Simulation summary

Compound & Case & Functional & Remark & Result \\
\hline
bare W(100) & one impact of a neutral 8 eV He atom, incident along the normal, on a line that passes 1.27 Å from W at the top and 1.01 Å from W 1.5 Å below the top, slab at 0 K, depths below the host's highest atom, negative above it & r2SCAN molecular dynamics & one trajectory, not a mean & potential energy change at 0.7 fs 0.04 eV; potential energy change at 4 fs 0.16 eV; potential energy change at 7.4 fs 0.45 eV; potential energy change at 10.8 fs 1.23 eV; potential energy change at 14.7 fs 3.93 eV; potential energy change at 15.6 fs 4.41 eV \\
Si(100)-(2×1) with Cl-saturated dimers (1 Cl on each dimer Si) & one impact of a neutral 15 eV Ar atom, incident along the normal, aimed at a point 0.1 Å from the highest Si atom, on a line that passes 0.75 Å from Cl 1.9 Å above the top and 0.10 Å from Si at the top, slab at 0 K, depths below the host's highest atom, negative above it & r2SCAN molecular dynamics & one trajectory, not a mean & potential energy change at 1.3 fs -0.01 eV; potential energy change at 8.9 fs 0.07 eV; potential energy change at 16.6 fs 1.00 eV; potential energy change at 25.1 fs 5.33 eV; potential energy change at 29.3 fs 6.93 eV; potential energy change at 38.8 fs 3.63 eV \\
bare Pt(111) surface & one impact of a neutral 6.8 eV Xe atom, incident at 45° from the normal, on a line that passes 0.94 Å from Pt at the top and 1.90 Å from Pt at the top, slab at 0 K, depths below the host's highest atom, negative above it & r2SCAN molecular dynamics & one trajectory, not a mean & potential energy change at 387.1 fs 0.79 eV \\